According to r²SCAN+rVV10, monoclinic I<sub>2</sub>MgO<sub>6</sub> (P2<sub>1</sub>) has a theoretical density of 4.83 g/cm³, a decomposition energy (negative if stable) of -109 meV/atom and an atomization energy per atom of 3.46 eV/atom.